First-principles data

GFN1-xTB (tight binding) predicts that Bi8Se3Te (P3m1) (remark: doubtful: it relaxed to a cell whose proportions differ from the given one's by over 8%) has a C11 of 75.19 GPa, a C12 of 97.92 GPa, a C13 of 80.78 GPa, a C33 of 97.68 GPa and a C44 of -120.5 GPa.

PET-OMAD-S (machine-learned potential) gives HgPbAsBr (R3m, rhombohedral) a C11 of 30.91 GPa, a C12 of 12.10 GPa, a C13 of 3.99 GPa, a C33 of 14.29 GPa and a C44 of -3.31 GPa.

PBE+D3(BJ) gives CuBiPCl (P3m1) (remark: doubtful: the cell is unstable against strain in DFT) a C11 of 88.03 GPa, a C12 of 47.26 GPa, a C13 of 37.81 GPa, a C33 of 83.44 GPa and a C44 of 6.53 GPa.

PBEsol gives Bi2AuTl (P4/mmm, tetragonal) (remark: doubtful: the cell is unstable against strain in DFT) a C11 of 54.26 GPa, a C12 of 87.29 GPa, a C13 of 59.68 GPa, a C33 of 65.46 GPa and a C44 of 8.91 GPa.